| Formula | Space group | System | Method | Calculated band gap [eV] | experiment |
|---|---|---|---|---|---|
| CdCuAgGeSeS3 | P1 | - | HSE06 | 1.35 | - |
| CuAgLa2 | Fm-3m | - | BEEF-vdW | 0.00 | - |
| SnSc4SiO4 | Cmmm | - | optB86b-vdW | 0.00 | - |
| ZnAu4La | F-43m | at the lattice parameters of LaPt4Zn | PBEsol | 0.00 | - |
| CaBa2O3 | C2/c | under +1.2% shear between [001] and [010] | HSE06 | 4.52 | - |
| In4NP2As | Cm | - | HSE06 | 0.00 | - |
| MoCa2O5 | C2 | pressurized to 6 GPa | HSEsol | 4.46 | - |
| BiScO3 | R-3 | - | DD-r2SCANH | 3.88 | - |
| sodium alanate (NaAlH4) | Cmcm | at the lattice parameters of NaGaH4 | r2SCAN | 5.40 | - |
| Be2ZnCdSe4 | Pm | - | sX-LDA | 2.52 | - |
| LuRuIrGa2 | I-4m2 | - | r2SCAN+SOC | 0.00 | - |
| Be4CdSSe4 | I-4m2 | - | PBEsol | 2.15 | - |
| TaRb2CsTe4 | I-42m | - | v2-sregTM | 1.48 | - |
| TeS2 | R-3m | - | HSE06+D3 | 0.83 | - |
| galena (PbS) | Fm-3m | +0.5% uniaxial strain along [110] | HSE06 | 0.83 | unstrained PbS (Fm-3m): band gap 0.41 eV (direct) |
| ZrTi3Te8 | R-3m | -1% uniaxial strain along [1-100] | HSE06+D3(BJ) | 0.00 | - |
| rock-salt magnesium selenide | - | under uniaxial strain of +3.6% in the [001] direction | DD-r2SCANH | 3.15 | unstrained MgSe (zincblende, F-43m): band gap 4.0 eV |
| SrInSnH | P3m1 | - | HSE06 | 0.76 | - |
| MgCdS2 | P4/mmm | on the lattice of MgCdSe2 | r2SCAN | 0.72 | - |
| AlCuTi | P4/nmm | - | PBEsol | 0.00 | - |
| ZnGaAlS2O2 | C2 | - | B1WC | 2.59 | - |
| Zr3NbN4 | Pmmm | at the lattice parameters of HfZr3N4 | HSE06 | 0.00 | - |
| SnPt4Zr | F-43m | at the lattice parameters of ZrNi4Sn | LDA+SOC | 0.00 | - |
| Cd2Ca2KAs3 | R-3m | - | r2SCAN0 | 1.39 | - |